We ran LAK on r2SCAN geometries on an O atom (of a hydroxyl; neighbours Ga at 1.88 Å (which has 4 O), In at 2.15 Å (5 O); H at 0.966 Å; 0.97 Å from the defect) at interstitial H (charge +1; as a hydroxyl; nearest metals Ga at 2.4 Å, In at 2.6 Å, Zn at 3.2 Å, Zn at 3.4 Å and Ga at 3.8 Å) in amorphous InGaZnO4 of low density (5.24 g/cm³) (remark: such values missed their lab check; a learned potential made the glass; the structure isn't a minimum in HSE06; the sign means little, as η is near 1) and found that its quadrupole coupling C_Q of ¹⁷O is -7.32 MHz and its field-gradient asymmetry η is 0.97.